First-principles data

orthorhombic potassium cadmium telluride (K₂CdTe₂) (space group Ibam, #72)
functional: PET-MAD-S 1.6 (machine-learned potential)
shear modulus (Hill average): 7.81 GPa
Young's modulus (Hill average): 20.27 GPa
Poisson's ratio (Hill average): 0.298
longitudinal speed of sound in a polycrystal: 2.640 km/s
transverse speed of sound in a polycrystal: 1.417 km/s
elastic Debye temperature: 140.0 K

monoclinic ordered Mg₀.₅Cd₀.₂₅Zn₀.₂₅Te (space group Cm, #8)
functional: MACE-MPA-0+D3(BJ) (machine-learned potential)
shear modulus (Hill average): 12.98 GPa
Young's modulus (Hill average): 35.30 GPa
highest zone-centre vibration of the computed cell: 255.7 cm⁻¹
energy of mixing from Cd3ZnTe4 and Mg3ZnTe4 in the Cm structure: 7.595 meV/atom
Poisson's ratio (Hill average): 0.360
longitudinal speed of sound in a polycrystal: 3.556 km/s

tetragonal tantalum titanium silicide (TaTiSi) (space group I4/mmm, #139)
functional: PET-MAD-S 1.6 (machine-learned potential)
shear modulus (Hill average): 80.21 GPa
Young's modulus (Hill average): 204.8 GPa
elastic constant C11: 220.3 GPa
elastic constant C12: 130.1 GPa
elastic constant C13: 93.30 GPa
elastic constant C33: 307.5 GPa

tetragonal Sr-Ca-La-Rh compound SrCaLa₂Rh (space group P4/mmm, #123)
functional: MACE-MPA-0 (machine-learned potential)
shear modulus (Hill average): 14.41 GPa
Young's modulus (Hill average): 37.85 GPa
elastic constant C11: 65.52 GPa
elastic constant C12: 31.82 GPa
elastic constant C13: 19.32 GPa
elastic constant C33: 43.23 GPa

hexagonal calcium copper arsenide (CaCuAs) (space group P6₃/mmc, #194)
functional: DFT-PBEsol
shear modulus (Hill average): 47.79 GPa
Young's modulus (Hill average): 117.0 GPa
elastic constant C11: 178.1 GPa
elastic constant C12: 52.19 GPa
elastic constant C13: 34.03 GPa
elastic constant C33: 85.08 GPa

trigonal BaZnAsH (space group P3m1, #156)
functional: DFT-PBEsol
shear modulus (Hill average): 37.63 GPa
Young's modulus (Hill average): 91.42 GPa
elastic constant C11: 124.2 GPa
elastic constant C12: 32.84 GPa
elastic constant C13: 29.50 GPa

rhombohedral Pb₃SnS₃Se (space group R3m, #160)
functional: PET-OMAD-S (machine-learned potential)
shear modulus (Hill average): 24.34 GPa
Young's modulus (Hill average): 63.28 GPa
elastic constant C11: 84.67 GPa
elastic constant C12: 28.41 GPa
elastic constant C13: 45.13 GPa
elastic constant C33: 67.86 GPa

cubic sodium barium arsenide (NaBaAs) (space group F4̄3m, #216)
functional: PET-OMat-S (machine-learned potential)
shear modulus (Hill average): 9.99 GPa
Young's modulus (Hill average): 26.39 GPa
elastic constant C11: 46.63 GPa
elastic constant C12: 13.47 GPa
elastic constant C44: 7.03 GPa
Poisson's ratio (Hill average): 0.321

rhombohedral Ga₇N₂P₅ (space group R3m, #160)
functional: DFT-PBEsol
shear modulus (Hill average): 52.23 GPa
Young's modulus (Hill average): 132.8 GPa
elastic constant C11: 164.6 GPa
elastic constant C12: 64.92 GPa
elastic constant C13: 51.00 GPa
elastic constant C33: 209.6 GPa

cubic Cu-In-Sn compound Cu₆InSn (space group Fm3̄m, #225)
functional: PET-OMat-S (machine-learned potential)
shear modulus (Hill average): 31.44 GPa
Young's modulus (Hill average): 85.77 GPa
elastic constant C11: 125.7 GPa
elastic constant C12: 94.71 GPa
elastic constant C44: 50.28 GPa
Poisson's ratio (Hill average): 0.364

rhombohedral BSiPN₄ (space group R3, #146)
functional: MACE-MPA-0 (machine-learned potential)
shear modulus (Hill average): 63.39 GPa
Young's modulus (Hill average): 167.8 GPa
elastic constant C11: 327.5 GPa
elastic constant C12: 114.5 GPa
elastic constant C13: 72.46 GPa
elastic constant C33: 268.9 GPa

orthorhombic Y-Pd-Zn compound YPdZn (space group Cmcm, #63)
functional: PET-OMAD-S (machine-learned potential)
shear modulus (Hill average): 37.46 GPa
Young's modulus (Hill average): 99.51 GPa
Poisson's ratio (Hill average): 0.328
longitudinal speed of sound in a polycrystal: 4.374 km/s
transverse speed of sound in a polycrystal: 2.213 km/s
elastic Debye temperature: 277.4 K

tetragonal ordered GaP₀.₅As₀.₂₅Sb₀.₂₅ (space group P4̄2m, #111)
functional: GFN1-xTB (tight binding)
shear modulus (Hill average): 27.93 GPa
Young's modulus (Hill average): 73.05 GPa
elastic constant C11: 90.24 GPa
elastic constant C12: 52.31 GPa
elastic constant C13: 48.40 GPa
elastic constant C33: 91.80 GPa

trigonal Mg-Pd-Cu compound MgPd₃Cu₂ (space group P3̄m1, #164)
functional: PET-OMat-S (machine-learned potential)
shear modulus (Hill average): 45.96 GPa
Young's modulus (Hill average): 123.4 GPa
elastic constant C11: 223.2 GPa
elastic constant C12: 96.71 GPa
elastic constant C13: 73.48 GPa
elastic constant C33: 241.2 GPa

orthorhombic Ta-W-Mo compound TaW₃Mo₄ (space group Pmmm, #47)
functional: PET-OMat-S (machine-learned potential)
shear modulus (Hill average): 120.5 GPa
Young's modulus (Hill average): 313.6 GPa
Poisson's ratio (Hill average): 0.301
longitudinal speed of sound in a polycrystal: 5.440 km/s
transverse speed of sound in a polycrystal: 2.902 km/s
elastic Debye temperature: 381.5 K

tetragonal Cs₂RuBr₂Cl₄ (space group I4/mmm, #139)
functional: MACE-MPA-0 (machine-learned potential)
shear modulus (Hill average): 4.25 GPa
Young's modulus (Hill average): 10.91 GPa
highest zone-centre vibration of the computed cell: 278.1 cm⁻¹
Poisson's ratio (Hill average): 0.284
longitudinal speed of sound in a polycrystal: 2.001 km/s
transverse speed of sound in a polycrystal: 1.099 km/s